r²SCAN+rVV10 run on Au (gold) (P4132) finished: ρ = 18.42 g/cc, ΔE vs. competing phases = 76 meV per atom, atomization energy per atom = 3.74 eV/atom, density of states at the Fermi level = 0.33 per eV per atom [lab value: Au (Fm-3m): cohesive energy 3.78 eV per atom (0 K); Au (native gold, Fm-3m): density 19.3 g/cm³]
r²SCAN+rVV10 run on Li5IrPt4In6 (F-43m) finished: ρ = 10.66 g/cc, ΔE vs. competing phases = 67 meV per atom, atomization energy per atom = 4.02 eV/atom, density of states at the Fermi level = 0.37 per eV per atom
r²SCAN+D4 run on Hf3C2Bi2 (R-3m) finished: ρ = 11.96 g/cc, ΔE vs. competing phases = -31 meV per atom, density of states at the Fermi level = 0.23 per eV per atom
rev-vdW-DF2 run on SrPbS4 (P4/nbm) finished: ρ = 4.95 g/cc, ΔE vs. competing phases = 23 meV per atom
DFT-r2SCAN run on Li3LaN2 (Pmc21) finished: ρ = 4.46 g/cc, ΔE vs. competing phases = -9 meV per atom, atomization energy per atom = 3.86 eV/atom
DFT-r2SCAN run on Mg2NiIr2Ga (Cmcm) finished: ρ = 10.30 g/cc, ΔE vs. competing phases = -9 meV per atom, atomization energy per atom = 4.63 eV/atom, density of states at the Fermi level = 0.47 per eV per atom
DFT-HSE06 run on NdTa2O5N (Pnma) finished: ρ = 8.70 g/cc, ΔE vs. competing phases = 53 meV per atom
r²SCAN+rVV10 run on LaTmP2S2 (Pnma) finished: ρ = 5.71 g/cc, ΔE vs. competing phases = 15 meV per atom
DFT-r2SCAN run on HfMnSi (Pnma) finished: ρ = 9.26 g/cc, ΔE vs. competing phases = -89 meV per atom, atomization energy per atom = 5.50 eV/atom, density of states at the Fermi level = 0.24 per eV per atom
r²SCAN+rVV10 run on Fr2Sc4O7 (P21/c) finished: ρ = 5.96 g/cc, ΔE vs. competing phases = 25 meV per atom
DFT-r2SCAN run on Pt2CuAl (P4/mmm) finished: ρ = 14.51 g/cc, ΔE vs. competing phases = 12 meV per atom, atomization energy per atom = 5.46 eV/atom, density of states at the Fermi level = 0.18 per eV per atom
DFT-r2SCAN run on IrPt7Si4 (P-43m) finished: ρ = 15.16 g/cc, ΔE vs. competing phases = -22 meV per atom, atomization energy per atom = 6.25 eV/atom, density of states at the Fermi level = 0.23 per eV per atom
DFT-r2SCAN run on NiPtGe3 (P-3m1) finished: ρ = 9.69 g/cc, ΔE vs. competing phases = 51 meV per atom, atomization energy per atom = 4.64 eV/atom, density of states at the Fermi level = 0.32 per eV per atom
r²SCAN+rVV10 run on Ca6PtI10 (P-1) finished: ρ = 4.34 g/cc, ΔE vs. competing phases = 108 meV per atom, atomization energy per atom = 3.61 eV/atom
DFT-r2SCAN run on HfB2O5 (P21/c) finished: ρ = 6.87 g/cc, ΔE vs. competing phases = -15 meV per atom, atomization energy per atom = 7.14 eV/atom
HSEsol run on GdHf6TaO16 (P1) finished: ρ = 10.05 g/cc, ΔE vs. competing phases = 34 meV per atom
DFT-r2SCAN run on Ba3Tb4O9 (R32) finished: ρ = 7.15 g/cc, ΔE vs. competing phases = 26 meV per atom
DFT-r2SCAN run on KY2PS2 (P-3m1) finished: ρ = 3.47 g/cc, ΔE vs. competing phases = 6 meV per atom, atomization energy per atom = 5.14 eV/atom
DFT-r2SCAN run on K2BiPaO6 (P4/mmm) finished: ρ = 6.57 g/cc, ΔE vs. competing phases = 22 meV per atom, atomization energy per atom = 5.05 eV/atom
BEEF-vdW run on TiSi2-type titanium digermanide finished: ρ = 6.59 g/cc, ΔE vs. competing phases = 21 meV per atom, density of states at the Fermi level = 0.36 per eV per atom [lab value: density 6.69 g/cm³ (TiSi2 type, X-ray)]
r²SCAN+D4 run on LaTe3 (lanthanum tritelluride) (P21/m) finished: ρ = 5.98 g/cc, ΔE vs. competing phases = 192 meV per atom, density of states at the Fermi level = 0.81 per eV per atom [lab value: LaTe3 (orthorhombic (pseudotetragonal), Cmcm): density 6.88 g/cm³]
DFT-PBEsol run on Th3SiC (Cmcm) finished: ρ = 10.60 g/cc, ΔE vs. competing phases = 46 meV per atom, density of states at the Fermi level = 0.77 per eV per atom
DFT-r2SCAN run on TiAgAu (Pnma) finished: ρ = 11.58 g/cc, ΔE vs. competing phases = 62 meV per atom, atomization energy per atom = 3.92 eV/atom, density of states at the Fermi level = 0.35 per eV per atom
r²SCAN+rVV10 run on LiPd2ScTe2 (R-3m) finished: ρ = 6.88 g/cc, atomization energy per atom = 4.21 eV/atom
DFT-r2SCAN run on Zn3Si7P6 (I-43m) finished: ρ = 2.93 g/cc, ΔE vs. competing phases = 561 meV per atom, atomization energy per atom = 3.33 eV/atom, density of states at the Fermi level = 0.48 per eV per atom
r²SCAN+rVV10 run on ordered In1.5Ga0.5Se2S (I41/amd) finished: ρ = 5.22 g/cc, ΔE vs. competing phases = 40 meV per atom, atomization energy per atom = 3.47 eV/atom
r²SCAN+U+rVV10 run on KMo4O8 (I4/m) finished: ρ = 5.38 g/cc, ΔE vs. competing phases = 34 meV per atom, density of states at the Fermi level = 0.23 per eV per atom
DFT-r2SCAN run on Ca3MgSnTe5 (R3m) finished: ρ = 4.78 g/cc, ΔE vs. competing phases = 35 meV per atom, atomization energy per atom = 3.64 eV/atom
r²SCAN+rVV10 run on BaLa2MgSe5 (Pnma) finished: ρ = 5.29 g/cc, atomization energy per atom = 5.03 eV/atom
DFT-PBEsol run on CaNiGa (P4/nmm) finished: ρ = 4.80 g/cc, ΔE vs. competing phases = 24 meV per atom, density of states at the Fermi level = 0.72 per eV per atom
DFT-r2SCAN run on Mn2As2O7 (manganese(II) pyroarsenate) (P21/c) finished: ρ = 4.58 g/cc, ΔE vs. competing phases = 65 meV per atom, atomization energy per atom = 4.52 eV/atom
DFT-r2SCAN run on Cu2Ge3Te2I4 (P-3m1) finished: ρ = 5.57 g/cc, ΔE vs. competing phases = 73 meV per atom, atomization energy per atom = 2.78 eV/atom